Simulation summary

Compound; Space group; Case; Theory; Result
Nb₁₅ReRh₁₆; I4/mmm; -; GGA-PBEsol; density of states N(E) averaged over approximately E_F ± 0.4 eV 0.798 states/eV per atom
SrNi₂Ge; P6₃/mmc; Ag at the Ni position, on 1 of 16 sublattice sites; DFT-LDA; density of states N(E) averaged over approximately E_F ± 0.4 eV 0.615 states/eV per atom
CrFeRh₁₄; P4/mmm; neutral Rh-site vacancy (site 2 of 5), cell size N_atoms = 32; r²SCAN+rVV10; "density of states N(E) averaged over approximately E_F ± 0.4 eV 1.158 states/eV per atom; spin polarisation in the vicinity of the Fermi level 12.32 %; maximum spin magnetic moment on a single atom 3.392 Bohr magnetons"
CrV₂S₄; P1̄; Co at the vanadium position, on 1 of 8 sublattice sites; GGA-PBEsol; "density of states N(E) averaged over approximately E_F ± 0.4 eV 0.613 states/eV per atom; spin polarisation in the vicinity of the Fermi level -1.94 %; net magnetic moment of the simulation cell (spin only) 1.905 Bohr magnetons; maximum spin magnetic moment on a single atom 2.257 Bohr magnetons"
Sc₆MnAs₂; P6̄2m; -; PBEsol+U; density of states N(E) averaged over approximately E_F ± 0.4 eV 0.882 states/eV per atom
Pt5Zn; P4/mmm; Ni substituting for Pt (site 2 of 3), 1 in 20; HISS; density of states N(E) averaged over approximately E_F ± 0.4 eV 0.709 states/eV per atom
Sc₂InAlC; P4/mmm; -; HSE; density of states N(E) averaged over approximately E_F ± 0.4 eV 0.159 states/eV per atom
V₂Pd₉Bi; P4/mmm; neutral Pd-site vacancy (site 3 of 4), cell size N_atoms = 24; GGA-PBEsol; "density of states N(E) averaged over approximately E_F ± 0.4 eV 0.929 states/eV per atom; spin polarisation in the vicinity of the Fermi level 50.17 %; net magnetic moment of the simulation cell (spin only) 4.763 Bohr magnetons; maximum spin magnetic moment on a single atom 1.410 Bohr magnetons"
Sr2AuCu3As4; P-4m2; Al substituting for As (site 1 of 3), 1 in 16; HSE; density of states N(E) averaged over approximately E_F ± 0.4 eV 0.269 states/eV per atom
TaVFe4; F-43m; Ru substituting for Fe, 1 in 16; r²SCAN; "density of states N(E) averaged over approximately E_F ± 0.4 eV 0.764 states/eV per atom; spin polarisation in the vicinity of the Fermi level 36.45 %; net magnetic moment of the simulation cell (spin only) 37.5 Bohr magnetons; maximum spin magnetic moment on a single atom 2.461 Bohr magnetons"
CaTiSb₂; R3̄m; Hf at the Ti position, 25% Hf-doped; HSE; density of states N(E) averaged over approximately E_F ± 0.4 eV 0.229 states/eV per atom
GdAu₂Si₂; P4/nmm; -; r²SCAN; "density of states N(E) averaged over approximately E_F ± 0.4 eV 0.301 states/eV per atom; spin polarisation in the vicinity of the Fermi level -2.70 %; maximum spin magnetic moment on a single atom 6.803 Bohr magnetons"